DFT results

[Ir(C2H8N2)(H2O)4]³⁺(aq), octahedral, singlet, ligand bound by 2 amine N; ligand, in any protonation state: ethylenediamine / ωB97M-V/SMD//B3LYP-D4 with no outer waters / intrinsic atomic orbital charge on Ir: 1.27 e / intrinsic atomic orbital charge on the ethylenediamine ligand: 0.78 e / mean intrinsic atomic orbital charge per water ligand: 0.24 e / intrinsic atomic orbital charge on the most positive H: 0.455 e